Simulation summary

| Formula | Space group | Functional | Heat of formation [eV per atom] |
|---|---|---|---|
| MnY₃Te | P2₁/m | r2SCAN+rVV10 | -0.64 |